Calculated properties

formula & case & theory & remark & log₁₀ of the reaction probability per gas-surface collision at 300 °C, without blocking by the layer \\
\hline
bond-breaking step HCHO* → CH2* + oxygen adatom on ruthenium (0001) with a preadsorbed CH2CHCHCH2 density of 2.0 nm⁻² & supercell area of 1.02 nm² & harmonic transition-state theory on r2SCAN+rVV10//rev-vdW-DF2 & the same calculation in rev-vdW-DF2 missed its lab check on clean surfaces' barriers; any barrier to entering the layer is left out & 0.0 \\